Calculations on tetragonal GaAl5As6 in P-4m2, #115 with PBEsol yield an onset of strong absorption (10 per μm) of 2.528 eV, a reflectance at 589 nm of 34.93 %, a refractive index at 589 nm of 3.882, an extinction coefficient at 589 nm of 0.165, a refractive index at 193 nm of 1.141 and an extinction coefficient at 193 nm of 2.426.
With vdW-DF2, we obtain for hexagonal MgGa in P-6m2, #187 a calculated band gap of 0.00 eV.
Calculations on HfZr3NbN5 in R3m with r2SCAN yield a lattice constant a of 3.211 Å and a lattice constant c of 39.25 Å.
Calculations on monoclinic ordered Hf2Al0.5Ga0.5N in P2/m, #10 with PBEsol yield a volume of 15.3 Å³ per atom.
With BEEF-vdW, we obtain for LaCu4Ga6 in P-6m2 a density of states within about 0.4 eV of the Fermi level of 0.339 states/eV per atom.
With TASK, we obtain for a (10-10)-oriented trigonal MgCd2Se3 surface in P-3m1, #164 (6.8 Å film) an electron affinity of 2.82 eV.
With r2SCAN, we obtain for a neutral vacant zirconium site (VZr) in tetragonal ordered Zr0.5Ti1.5Ge in I4mm, #107 (30-atom cell) a density of states within about 0.4 eV of the Fermi level of 1.018 states/eV per atom.
With HISS+SOC, we obtain for an isolated sheet of monoclinic ZrTi2Se6 in C2/m, #12 (1 layer) (remark: doubtful: this k-mesh is coarse for a metal) an ionization potential of 5.77 eV.
With r²SCAN+rVV10, we obtain for a (100)-oriented orthorhombic Sc3NiC4 surface in Immm, #71 (3.4 Å film) a work function of 3.20 eV.
Calculations on monoclinic Au2AgTe4 in C2/c, #15 with optPBE-vdW yield a density of states within about 0.4 eV of the Fermi level of 0.419 states/eV per atom.
With SOGGA, we obtain for phosphorus on the nitrogen site (PN) in hexagonal trinickel nitride (Ni3N) in P6322, #182 (25% P) a density of states within about 0.4 eV of the Fermi level of 0.673 states/eV per atom.
Calculations on a (110)-oriented cubic IrNiSi surface in F-43m, #216 (7.7 Å film) with PBEsol yield a surface energy of 2.32 J/m².
With r2SCAN, we obtain for a film with its surfaces parallel to the (010) planes of Hf2S3 (about 11 Å thick, with Te for the outermost S) a work function of 4.08 eV.
Calculations on a neutral silicon interstitial (Si_i) in hexagonal La2RhSi3 in P6/mmm, #191 (24-atom cell) with r2SCAN yield a density of states within about 0.4 eV of the Fermi level of 0.363 states/eV per atom.
Calculations on tetragonal TaMo in I4/mmm, #139 with HSE06 yield a calculated band gap of 0.00 eV.
Calculations on a neutral copper-on-tantalum antisite defect (CuTa) in tetragonal TaCu4Zn5 in P4/mmm, #123 (40-atom cell) with BEEF-vdW yield a density of states within about 0.4 eV of the Fermi level of 0.307 states/eV per atom.
Calculations on a (100)-oriented tetragonal Pb4SnSSe4 surface in I4/m, #87 (9.5 Å film) with r2SCAN yield a surface energy of 0.30 J/m².
Calculations on monoclinic Ga2B3N5 in Cm, #8 with r2SCAN yield a calculated widest gap near the Fermi level of 3.450 eV and a calculated gap between filled and empty levels of 3.450 eV.
With r2SCAN, we obtain for monoclinic ordered Cd0.375Hg0.625Te in Cm, #8 a lattice constant a of 30.43 Å, a lattice constant b of 4.647 Å and a lattice constant c of 8.048 Å.
With HSE06, we obtain for a film with its surfaces parallel to the (110) planes of Ca3Pd2Au (about 7 Å thick, with Hg for the outermost Au) a work function of 3.05 eV.
Calculations on a (11-20)-oriented trigonal NaCuBrI surface in P3m1, #156 (10.8 Å film) with HISS (remark: doubtful: it includes the strain energy of another functional's geometry) yield a surface energy of 0.10 J/m².
Calculations on a (010)-oriented orthorhombic CaRhZn surface in Pnma, #62 (8.7 Å film) with r2SCAN yield a surface energy of 1.07 J/m².
Calculations on a (100)-oriented tetragonal SrMnPdAs2 surface in I-4m2, #119 (6.2 Å film) with HSE06 yield a net moment of 0.80 μB per atom.
Calculations on tetragonal TiPd2 in I4/mmm, #139 with HSE12 yield a density of states within about 0.4 eV of the Fermi level of 0.386 states/eV per atom.